optB88-vdW on rev-vdW-DF2 geometries run on adsorbate-free Cu(111) surface, ordered monolayer of the phosphonic acid C12H27O3P (R-PO(OH)2 → RPO3H* + ½ H2, R = dodecyl) (remark: this kind of calculation missed its lab check) finished: surface density that minimises the energy per adsorbed molecule (3.64, 4.55 and 5.21 compared) = 4.55 molecules/nm²